Calculated properties

DFT (PBEsol) run on SrCa₆ in R-3, No. 148 finished: cell length a = 16.36 angstrom, lattice parameter c = 3.785 angstrom, volumetric mass density = 1.864 g/cc, avg. NN distance r_NN = 3.741 angstrom, mean separation ⟨d⟩ between strontium and its 8 closest neighbors = 3.834 angstrom
r²SCAN+SOC run on Ti2Ga3 in P4/m, (110) surface, 8.8 Å film (remark: doubtful: it includes the strain energy of another functional's geometry) finished: E_surf = 2.13 J/m^2
DFT (PBEsol) run on Ag2PdSn in P-6m2, (11-20) surface, 9.0 Å film finished: workfunction = 4.32 eV
PET-MAD-S 1.6 (machine-learned potential) run on Au₂Sn₃ in R-3c, No. 167 finished: average volume per atom = 25.2 Å^3/atom
DFT (PBEsol) run on Chevrel-phase KMo₆S₈, neutral O in an interstitial position (Oᵢ), calculated in a cell of 30 atoms finished: N(E) within ~0.4 eV of E_F = 0.508 states/eV per atom
HSE06 hybrid DFT run on InGa₂Al₄N₇ in R3m, No. 160, neutral N vacancy (V_N) (site 4 of 7), calculated in a cell of 42 atoms finished: computed width of the largest electronic gap close to E_F = 1.263 eV, computed HOMO-LUMO gap = 0.398 eV, cell spin magnetic moment = 1 μB, largest atomic spin magnetic moment = 0.070 μB
HSE06 hybrid DFT run on Ni₂GaGe₂ in Pmmn, No. 59, (100) facet, 8.0 Å thick film (remark: doubtful: it includes the strain energy of another functional's geometry) finished: E_surf = 0.94 J/m^2
vdW-DF-C09 run on TiMo₆Co in C2/m, No. 12 finished: N(E) within ~0.4 eV of E_F = 0.953 states/eV per atom, near-E_F spin polarization = -4.08 %, largest atomic spin magnetic moment = 1.280 μB
DFT (PBEsol) run on Ge₄Sn₄SeSTe₆ in I4mm, No. 107 (remark: doubtful: the cell and its end members may not have kept one structure) finished: enthalpy of mixing ΔH_mix from the P4mm end members Ge₂Sn₂STe₃ and Ge₂Sn₂SeTe₃ = 0.597 meV per atom
HSE06 hybrid DFT run on LaBi₃, (100) film, ~9 Å slab cut parallel to the {110} planes of the tetragonal parent structure finished: workfunction = 3.63 eV
r2SCAN meta-GGA run on CdHg₂Se₃ in Cc, No. 9 finished: cell length a = 7.552 angstrom, cell length b = 13.08 angstrom, lattice parameter c = 7.558 angstrom, volumetric mass density = 7.084 g/cc, avg. NN distance r_NN = 2.663 angstrom, conventional-cell β = 109.5 deg
LAK run on ZrRuP in P31m, Sb substituting for P (next to 3 Ru and 6 Zr), 1 in 9 (remark: doubtful: it includes the strain energy of another functional's geometry) finished: energy of substitution = 2.23 eV
BEEF-vdW run on Ba₂AuGa₃Al₄ in P-4m2, No. 115, neutral Al-on-Ga antisite defect (Al_Ga) (5-fold site), 30-atom simulation cell, with respect to the elemental phases (remark: doubtful: it includes the strain energy of another functional's geometry) finished: formation enthalpy = 0.35 eV
HISS run on Zn₂GaNO₂ in Cmc2₁, No. 36, (100) facet, 14.4 Å thick film finished: computed smallest direct gap = 3.591 eV
DFT (PBEsol) run on Y₅Bi₄Te in I4/m, No. 87 finished: frequency of the lowest Γ-point optical mode (negative values denote imaginary frequencies) = 46.72 cm-1
PET-OMat-S (machine-learned potential) run on CaLa₂Ni₄Ga₂ in C2/m, No. 12 finished: formation energy from the elements = -0.46 eV/atom